Simulation summary

| Formula | Symmetry | Case | Functional | Remark | ¹⁷O NQCC [MHz] | Voronoi atomic spin population ρ [electrons] |
|---|---|---|---|---|---|---|
| monoclinic HfO2 | P2_1/c | vacant oxygen site neighboring a fluorine-for-oxygen substitution, charge 0, spin 1/2, on the O site with 4 Hf at a mean 2.20 Å and the O site with 3 Hf at a mean 2.08 Å, about C1 symmetry, nucleus: O with 4 Hf at 2.11 to 2.25 Å, 3.92 Å from the atom with the most spin | r²SCAN on HSE06 geometries | - | -1.38 | 0.048 |
| alpha-quartz SiO2 | P3_221 | interstitial hydrogen atom neighboring a boron-for-silicon substitution, charge +1, spin 1/2, about C1 symmetry, nucleus: O with 1 B at 1.48 Å and 1 Si at 1.71 Å, with the most spin | r²SCAN on HSE06 geometries | HSE06, which gave the structure, may spread the hole too far | 8.43 | 0.503 |